Simulation summary

Ag2HgSiTeS3 (Cm), (110) facet
functional: r2SCAN+rVV10
E_surf: 0.43 J/m2

La4Cu (I4/m), (210) facet
functional: DFT (r2SCAN)
E_surf: 0.75 J/m2

Ca2BiF (P21/c), (100) facet
functional: DFT (r2SCAN)
E_surf: 0.50 J/m2

Zn(N3)2 (zinc azide) (P21/c), (012) facet
functional: r2SCAN+rVV10
E_surf: 0.27 J/m2

KCOF3 (potassium trifluoromethoxide) (P21/c), (010) facet
functional: r2SCAN+rVV10
E_surf: 0.23 J/m2

Zr2Si (dizirconium silicide) (I4/mcm), (112) facet
functional: r2SCAN+rVV10
E_surf: 2.37 J/m2

InGeTe (R-3m), (0001) facet
functional: r2SCAN+rVV10
E_surf: 0.13 J/m2

AgHg2AlTe4 (I-42m), (101) facet
functional: DFT (r2SCAN)
remark: perhaps lowered by a distortion
E_surf: 0.22 J/m2

Mg3MoN4 (Pmn21), (120) facet
functional: r2SCAN+rVV10
E_surf: 1.49 J/m2

KZnScTe3 (Cmcm), (130) surface
functional: r2SCAN+rVV10
E_surf: 0.40 J/m2

GdPd2O4 (I41/a), (211) facet
functional: DFT (r2SCAN)
E_surf: 1.41 J/m2

CaZnBi2 (P4/nmm), (100) surface
functional: DFT (r2SCAN)
E_surf: 0.40 J/m2

Ba2PdGa7 (P-4m2), (111) facet
functional: DFT (r2SCAN)
E_surf: 0.79 J/m2

RbBi2 (Fd-3m), (331) facet
functional: r2SCAN+rVV10
E_surf: 0.33 J/m2

CaCuIn2 (Cmcm), (170) facet
functional: DFT (r2SCAN)
E_surf: 0.78 J/m2

Fe9Co7 (Pm-3m), (110) surface
functional: DFT (r2SCAN)
E_surf: 2.71 J/m2